DFT results

trigonal Nb2S2SeTe in P3m1 by PBE+D3(BJ) → near-Fermi-level density of states (DOS, window half-width ≈ 0.2 eV) 1.048 states/eV per atom
orthorhombic MnFeCo3Pd3 in Pmmm, shear strain of +3% between the [100] and [001] directions by PW91 → near-Fermi-level density of states (DOS, window half-width ≈ 0.2 eV) 1.131 states/eV per atom, electron spin polarization in an energy window around EF -16.87 %, maximum local spin moment 2.997 μ_B
orthorhombic Fe2PtPd3Ni2 in Amm2 by vdW-DF2 → near-Fermi-level density of states (DOS, window half-width ≈ 0.2 eV) 0.843 states/eV per atom, electron spin polarization in an energy window around EF -64.30 %, maximum local spin moment 3.213 μ_B
Sn4C3Ge in R3m, +1.6% biaxial strain in the (0001) plane by LDA → near-Fermi-level density of states (DOS, window half-width ≈ 0.2 eV) 0.119 states/eV per atom, mean biaxial stress (tension positive) 3.126 GPa